DFT results

Crystal	Space group	Case	Method	Formation energy per atom [eV atom⁻¹]
Mo3C2H	P6_3/mmc	-	DFT-PBEsol	-0.19
K2Si2O5·3H2O	R32	-	r2SCAN+rVV10	-1.87
Sc3HO2S2	P3m1	-	r2SCAN+rVV10	-2.71
lutetium tellurate	Aea2	spin polarization neglected	DFT-r2SCAN	-2.65